At the DFT-PBEsol level, monoclinic Pt3TeSSe4 (#8) shows a cell volume per atom of 20.2 Å³ per atom. According to DFT-PBEsol, monoclinic ordered Ga0.5Al0.5N (#8) has a mh* (harmonic average over directions) of 0.655 m₀. At the DFT-PBE level, monoclinic ordered PbGe0.5Si2.5 (#8) shows a cell volume per atom of 25.4 Å³ per atom. According to DFT-PBEsol, K2Br3 (R-3c) (at 2 GPa) has a dilatation ΔV/V of -13.60 %. According to PET-OMAD-S (machine-learned potential), orthorhombic Au-Ag-Sn compound AuAg2Sn (#25) (+0.8% biaxial strain in the (010) plane) has an energy difference ΔE with respect to the unstrained lattice of 0.649 meV/atom and a mean in-plane stress (negative in compression) of 0.640 GPa. According to rev-vdW-DF2, trigonal Ge2Al2Te5 (#164) (-2.4% biaxial strain in the (0001) plane) (remark: doubtful) has a DOS near EF (about ±0.2 eV) of 0.146 states/eV per atom. At the DFT-PBE level, tetragonal ordered Ge0.25Si0.75O2 (#115) (at 3 GPa) shows a cell volume per atom of 17.8 Å³ per atom. According to PET-OMat-S (machine-learned potential), a 2D sheet of WNbS3Se (+0.75% uniaxial strain in its plane, at right angles to a shortest lattice vector) has an energy difference ΔE with respect to the unstrained lattice of 0.484 meV/atom and a uniaxial stress as force per unit width (positive for tension) of 0.673 N/m.